{"formula": "free-standing (100) slab of antipolar orthorhombic (Pbca) HfO2 with 6 cation layers", "case": "Miller indices referred to a 10.0 × 5.2 × 5.0 Å cell, 4 H2O adsorbed per 26 Å² surface cell on each side", "xc": "r2SCAN+rVV10", "remark": "not checked against measurements; the bare film is only metastable; some molecules are loosely bound and turn easily; sensitive to the arrangement of H", "Δ(E_vac − E_VBM) relative to the bare film (bulk VBM, mean of the two faces) [eV]": -0.03}